- InGaZnO4 in a low-density amorphous state at 4.75 g/cm³, O atom (bonded to 1 In and 2 Zn; 2.62 Å from the defect) at interstitial H (charge -1; as a hydroxyl; nearest metals Ga at 2.5 Å, Zn at 2.5 Å, Ga at 2.9 Å, Zn at 2.9 Å and Zn at 3.2 Å): HSE06 on r2SCAN geometries (remark: such values missed their lab check; a learned potential made the glass; metals trap two of the electrons, and in HSE06 such forms are almost never as stable as charge +1; includes a lasting rearrangement of the glass) ¹⁷O quadrupolar coupling constant C_Q -4.43 MHz